Simulation summary

- SnGe2Se6 (space group I-42d): HSE06 calculated minimum direct band gap 2.53 eV, calculated SOC-corrected band gap 2.45 eV
- Pb3ZrTi2O12 (space group P2/c): r2SCAN+rVV10 net magnetic moment μ 0.00 Bohr magnetons per atom
- Er3Zn4Si4 (space group Immm): r2SCAN formation energy -0.58 eV per atom
- Mn7VSi16O40 (space group P1): r2SCAN+U formation energy -2.79 eV per atom
- Ga4Cr5Se12 (space group P2/m): r2SCAN+rVV10 (remark: the magnetic order is undecided) max. atomic moment 3.54 μB, saturation magnetic polarisation J_s 0.45 T, absolute spin polarisation at the Fermi level 76 %, ferromagnetic stabilization energy relative to the lowest competing magnetic order -1 meV per magnetic atom
- Ta3Ru8Al3Sn2 (space group Pm-3m): r2SCAN volume per atom 14.9 Å^3/atom
- Fe2ReIn (space group Cmcm): r2SCAN formation energy 0.05 eV per atom
- ZnTaReON3 (space group P-4m2), (001) surface: r2SCAN γ_surf 1.67 J/m2
- Cu2Zn2Ge3I12 (space group P-1): r2SCAN+rVV10 B_0 17 GPa
- ZnMnO3 (space group R-3): r2SCAN+U B_0 192 GPa
- Li2Y2ScAlP2N8 (space group P-4): PBE0 net magnetic moment μ 0.00 Bohr magnetons per atom
- LiZr2Nb2Ge2O (space group P4/nmm): PBEsol mass density 6.70 g/cc, energy above the convex hull of competing phases 105 meV atom⁻¹, N(E_F) 0.43 per eV per atom